Simulation summary

formula	symmetry	theory	remark	energy of mixing from Cu3Sn and Cu3Al in the Pmmn structure [meV/atom]
Cu6AlSn	Pmm2	LDA	doubtful: it includes the strain energy of another functional's geometry	12.56